Calculated properties

Within r²SCAN, Ce4O4Se3 (space group Amm2) is found to have a total magnetic moment per atom of 0.4 Bohr magnetons per atom.

Gd3Ni6Si2 (space group No. 229) was studied in r²SCAN, where its total magnetic moment per atom equals 0.0 Bohr magnetons per atom.

Na3WF7 (space group No. 8) was studied in r2SCAN+U, where its total magnetic moment per atom equals 0.2 Bohr magnetons per atom.

CoNiAl2 (space group No. 123) was studied in r²SCAN, where its total magnetic moment per atom equals 0.3 Bohr magnetons per atom.

Pb2CuO2BrCl (space group Cm) was studied in r2SCAN+rVV10, where its total magnetic moment per atom equals 0.0 Bohr magnetons per atom.

Ta2S3 (space group P6322) was studied in r²SCAN, where its total magnetic moment per atom equals 0.0 Bohr magnetons per atom.

Within r²SCAN, Ti4FeIr3 (space group No. 139) is found to have a total magnetic moment per atom of 0.0 Bohr magnetons per atom.

Gd3Ni8Al (space group No. 194) was studied in r²SCAN, where its total magnetic moment per atom equals 1.7 Bohr magnetons per atom.